Crystal, Symmetry, Functional, ΔE_f [eV per atom]
monoclinic K3CeSc2S6, C2/m, r²SCAN, -2.05
cubic Li3Hg, Fm-3m, r²SCAN, -0.28
La5Tc2O12, C2/m, r²SCAN, -3.08
Cs2CeBr4Cl2, C2/m, r²SCAN+rVV10, -2.13
rhombohedral La2MgRuO6, R-3, r²SCAN, -2.87
orthorhombic NiSbO4, Imma, r²SCAN+U, -1.21
orthorhombic K2PbO3, Pnma, r²SCAN, -1.38
orthorhombic SrPd4B, Pnma, r²SCAN, -0.56
tetragonal SrIrZnSn2, P4/nmm, r²SCAN, -0.49
orthorhombic CsBi2Cl8, Cmmm, r²SCAN+rVV10, -1.35
orthorhombic ZrMnFe, Amm2, r²SCAN, -0.14
hexagonal YZrB4, P6/mmm, r²SCAN, -0.85
trigonal CsKSnF6, P312, r²SCAN, -2.96
orthorhombic V5Ru3, Cmmm, r²SCAN, -0.37
orthorhombic SrAu2ZnGe, Imm2, r²SCAN, -0.52
tetragonal Hf4RhIn, P4/mmm, r²SCAN, -0.44
orthorhombic PdCuAuGa, Pmmm, r²SCAN, -0.29
tetragonal ordered Na0.2Li0.8I, I4/mmm, r²SCAN+rVV10, -1.38
trigonal Rb3Tl2PaO6, P-3m1, r²SCAN, -1.93
monoclinic Pd2PtAg6, C2/m, r²SCAN, -0.05
monoclinic CoGa2GeO6, C2/c, r²SCAN+U, -1.91
orthorhombic CaLaNi, Immm, r²SCAN+rVV10, -0.08
monoclinic K3Gd3P4S16, C2/c, r²SCAN+rVV10, -1.26
hexagonal Mg2Hf3Pt3, P63/mcm, r²SCAN, -0.95
cubic YTaRu2, Fm-3m, r²SCAN, -0.37
monoclinic Ca2CuGa2, C2/m, r²SCAN, -0.43
orthorhombic KCoF4, Cmcm, r²SCAN+U, -2.53
monoclinic Ca8GaGe2, C2/m, r²SCAN, -0.43
triclinic KTlGeTe3, P-1, r²SCAN+rVV10, -0.48
MgPd14Sb, P4/mmm, r²SCAN, -0.24
orthorhombic NH4ZrSnF7, Pmna, r²SCAN, -2.40
tetragonal Eu2BrClF2, P4mm, r²SCAN, -3.39